RPBE//rev-vdW-DF2 gives the reaction N2H4* → 2 NH2* on Mo(321) precovered with 6.3 Br per nm² (1.11 nm² cell) an Ea from the adsorbed reactant of 0.57 eV, an ETS − E(separately adsorbed products) of 3.33 eV and a transition-state energy relative to that on the clean surface, both referenced to the gas phase of 1.11 eV.
rev-vdW-DF2 gives the reaction Ru(chd)(CO)3* → Ru(cyclo[CH2CHCHCHCHCH])(CO)3* + H* on Ru(10-15) precovered with 11.8 H per nm² (1.69 nm² cell, chd: 1,3-cyclohexadiene) (remark: this method missed its lab check on clean surfaces' barriers; an adsorbed state may be short-lived) an Ea from the adsorbed reactant of 0.67 eV.
rev-vdW-DF2 predicts that the reaction Al(CH3CH(CH2)CH3)3* → Al(CH3CH(CH2)CH3)2* + CH3CH(CH2)CH3* on Al-terminated RuAl(100) precovered with 2.5 (Cp) per nm² (A = 1.61 nm²) (remark: this method missed its lab check on clean surfaces' barriers) has an Ea from the adsorbed reactant of 0.77 eV and an energy of the activated complex relative to the reactant in the gas phase of -0.16 eV.
r2SCAN+rVV10//rev-vdW-DF2 predicts that the reaction AlH3(N(CH3)3)* → AlH2(N(CH3)3)* + H* on Al-terminated Al3Ta(110) precovered with 8.6 CH3O per nm² (1.4 nm² cell) (remark: the same calculation in rev-vdW-DF2 missed its lab check on clean surfaces' barriers; an adsorbed state may be short-lived; it may split as it lands; the layer has a lower arrangement that the search missed; the surface itself rearranges; the layer rearranges into a higher form than its reference, and a lower one may exist; only an estimate, as no saddle converged) has an Ea from the adsorbed reactant of 0.43 eV.
optB88-vdW//rev-vdW-DF2 predicts that the reaction Ni(dmap)2* → Ni(CH3N(CH3)CHCH(CH3)O)(dmap)* + H* on Ni/Si-terminated NiSi(111) precovered with 3.9 CH3 per nm² (1.54 nm² cell, dmap: 1-dimethylamino-2-propoxide) (remark: the same calculation in rev-vdW-DF2 missed its lab check on clean surfaces' barriers; a bond is so stretched that an adsorbate may be little more than its pieces; the layer rearranges into a higher form than its reference, and a lower one may exist) has an Ea from the adsorbed reactant of 2.16 eV.
rev-vdW-DF2 predicts that the reaction Ni(tmeda)Cl2* → Ni(CH3N(CH3)CH2CHN(CH3)CH3)Cl2* + H* on Al-terminated NiAl(100) (tmeda: tetramethylethylenediamine) (remark: this method missed its lab check; the barrier may be far too high, as the path may not begin at the reactant's lowest pose; it probably has a faster way to split) has an Ea from the adsorbed reactant of 1.49 eV and an energy of the activated complex relative to the reactant in the gas phase of -3.72 eV.
rev-vdW-DF2 predicts that the reaction CH2NH2* → CHNH2* + H* on Si-terminated Mo5Si3(110) (remark: this method missed its lab check) has an Ea from the adsorbed reactant of 0.87 eV.
rev-vdW-DF2 gives H2O* → OH* + H* on Rh(211) precovered with 2.8 CH2CHCH2/nm² (A = 1.07 nm²) (remark: this method missed its lab check on clean surfaces' barriers) an Ea from the adsorbed reactant of 0.71 eV, an ETS − E(separately adsorbed products) of 0.96 eV and a transition-state energy relative to that on the clean surface, both referenced to the gas phase of 0.27 eV.
r2SCAN+rVV10//rev-vdW-DF2 gives COH* → OH* + C* on Ir(100) (remark: the same calculation in rev-vdW-DF2 missed its lab check) an Ea from the adsorbed reactant of 1.41 eV.
r2SCAN+rVV10//rev-vdW-DF2 gives the reaction Cu(P(CH3)3)(Cp)* → Cu(cyclo[CCHCHCHCH])(P(CH3)3)* + H* on Al-terminated θ-CuAl2(001) precovered with 3.3 (Cp) per nm² (A = 1.83 nm²) (remark: the same calculation in rev-vdW-DF2 missed its lab check on clean surfaces' barriers; the surface itself rearranges; the layer rearranges into a higher form than its reference, and a lower one may exist; the search may have missed a lower arrangement of the layer) an Ea from the adsorbed reactant of 0.99 eV.
RPBE//rev-vdW-DF2 gives HCHO* dissociation to CH2* + O* on the CoSi2(110) surface exposing both Co and Si an Ea from the adsorbed reactant of 0.73 eV and an energy of the activated complex relative to the reactant in the gas phase of -0.59 eV.
optB88-vdW//rev-vdW-DF2 gives SiH2CH3* dissociating to CH3* + SiH2* on Mo/Si-terminated tetragonal MoSi2 (110) (remark: the same calculation in rev-vdW-DF2 missed its lab check) an Ea from the adsorbed reactant of 1.15 eV.